DFT results

crystal; space group; system; method; result
NbSnPtS₆; #156; [11̄00], [112̄0] shear strain component = +1.12%; r²SCAN+rVV10; "average nearest-neighbour interatomic distance 2.473 angstrom; minimum first-shell coordination distance d_min of Sn 2.531 angstrom; maximum first-shell Sn–neighbour separation r_max 2.544 angstrom"
Y₃Ni₂Ag₃; #189; (0001) biaxial strain, ε∥ = +2%, ε⊥ = 0; r²SCAN; "average nearest-neighbour interatomic distance 2.865 angstrom; minimum first-shell coordination distance d_min of Ni 2.855 angstrom; maximum first-shell Ni–neighbour separation r_max 2.881 angstrom"
NbSiC₂; #160; at the lattice parameters of TiSiC₂; r²SCAN; "average nearest-neighbour interatomic distance 1.926 angstrom; average of the 4 shortest interatomic distances from the Nb site 2.047 angstrom"
moganite (silica); -; uniaxial strain ∥ [100]: +3%, transverse dimensions constant; r²SCAN; "average nearest-neighbour interatomic distance 1.612 angstrom; minimum first-shell coordination distance d_min of O 1.609 angstrom; maximum first-shell O–neighbour separation r_max 1.623 angstrom"
ScMn₂Al₄; #139; at the lattice parameters of ScMn₂Ga₄; r²SCAN; "average nearest-neighbour interatomic distance 2.606 angstrom; average of the 9 shortest interatomic distances from the Al site 2.681 angstrom"
NaGeBiTe₃; #156; uniaxial strain ∥ [0001]: +2%, transverse dimensions constant; HSE06; "average nearest-neighbour interatomic distance 3.079 angstrom; minimum first-shell coordination distance d_min of Ge 2.904 angstrom; maximum first-shell Ge–neighbour separation r_max 3.223 angstrom"
Ga₂Sb₂STe₅; -; isolated sheet; PBEsol; "average nearest-neighbour interatomic distance 2.755 angstrom; vertical height h between the lowest and highest atoms 6.886 angstrom; unit-cell parameter a 4.017 angstrom; b-axis length 6.959 angstrom; average of the 6 shortest interatomic distances from the Ga site 2.830 angstrom"
Rh₄CoSi₂; #166; up-up-down spin configuration; PBEsol; average nearest-neighbour interatomic distance 2.434 angstrom
Cd3Hg2ZnSe6; P3m1; on the lattice of Cd3Hg2ZnS6; PBEsol; "average nearest-neighbour interatomic distance 2.480 angstrom; average of the 4 shortest interatomic distances from the Se site 2.502 angstrom"
Fe2NiZnC; P4/mmm; spins up-up-down; PBEsol; average nearest-neighbour interatomic distance 2.013 angstrom
MgSnAs₂O₈; #12; at the lattice parameters of MgSnP₂O₈; HSE06; "average nearest-neighbour interatomic distance 1.721 angstrom; average of the 4 shortest interatomic distances from the As site 1.680 angstrom"
U₂Pt₂Sn; #127; [100], [001] shear strain component = +3%; PBEsol; "average nearest-neighbour interatomic distance 2.823 angstrom; minimum first-shell coordination distance d_min of U 2.784 angstrom; maximum first-shell U–neighbour separation r_max 3.003 angstrom"
CaAuCdGe2; I-4m2; on the lattice of BaAuCdGe2; r²SCAN; "average nearest-neighbour interatomic distance 2.804 angstrom; average of the 16 shortest interatomic distances from the Ca site 3.552 angstrom"
HfCrIr₆; #123; at the lattice parameters of HfCrPt₆; PBEsol; "average nearest-neighbour interatomic distance 2.719 angstrom; average of the 12 shortest interatomic distances from the Ir site 2.777 angstrom"
K2SrCdSb2; P-4m2; on the lattice of Rb2SrCdSb2; HSE06; "average nearest-neighbour interatomic distance 3.387 angstrom; average of the 9 shortest interatomic distances from the K site 3.950 angstrom"
Mg₂In₄AlZnSn₄; #23; (010) biaxial strain, ε∥ = -1.5%, ε⊥ = 0; r²SCAN; "average nearest-neighbour interatomic distance 2.897 angstrom; minimum first-shell coordination distance d_min of In 2.942 angstrom; maximum first-shell In–neighbour separation r_max 3.291 angstrom"
FeNbGe₂; #59; up-down-up-down spin configuration; PBEsol; average nearest-neighbour interatomic distance 2.541 angstrom
D022 NbAl3; I4/mmm; +2% biaxial strain in the (110) plane, other dimensions held; r²SCAN; "average nearest-neighbour interatomic distance 2.711 angstrom; minimum first-shell coordination distance d_min of Al 2.711 angstrom; maximum first-shell Al–neighbour separation r_max 2.921 angstrom"
KTaO3; Pm-3m; +2.25% shear strain between [110] and [001]; HSE06; "average nearest-neighbour interatomic distance 2.155 angstrom; minimum first-shell coordination distance d_min of Ta 1.994 angstrom; maximum first-shell Ta–neighbour separation r_max 1.994 angstrom"
RhPdO2; R-3m; -2.4% uniaxial strain along [0001], other dimensions held; r²SCAN; "average nearest-neighbour interatomic distance 1.974 angstrom; minimum first-shell coordination distance d_min of Pd 1.961 angstrom; maximum first-shell Pd–neighbour separation r_max 1.961 angstrom"
YbZnSbF; #129; at the lattice parameters of EuZnSbF; PBEsol; "average nearest-neighbour interatomic distance 2.543 angstrom; average of the 4 shortest interatomic distances from the Yb site 2.350 angstrom"
Ni₄Au₅; #139; at the lattice parameters of Pd₄Au₅; PBEsol; "average nearest-neighbour interatomic distance 2.756 angstrom; average of the 12 shortest interatomic distances from the Ni site 2.805 angstrom"
Au2AgCu2Sn2; C2/m; on the lattice of Au2AgCu2Ga2; r²SCAN; "average nearest-neighbour interatomic distance 2.621 angstrom; average of the 13 shortest interatomic distances from the Sn site 2.842 angstrom"
Lu8AsPS4; Amm2; on the lattice of Sc8AsPS4; r²SCAN; "average nearest-neighbour interatomic distance 2.528 angstrom; average Lu-site bond length (first coordination sphere) 2.636 angstrom"